Simulation summary

Crystal & Symmetry & System & Theory & Remark & Isotropic ⁷⁵As hyperfine coupling a [MHz] & Axial ⁷⁵As hyperfine coupling b (A∥ = a + 2b) [MHz] \\
\hline
zinc-blende GaAs & F-43m & Si on Ga's site next to a vacancy of Ga, charge 0, spin 1, about C1 symmetry, nucleus: As with 4 Ga at 2.45 to 2.48 Å, 4.02 Å from the atom with the most spin & r²SCAN on HSE06 geometries & the ground state is unsure; the isotropic part lacks core polarization; in a test radical the isotropic part was over 25% off the all-electron value & 16.2 & 8.95 \\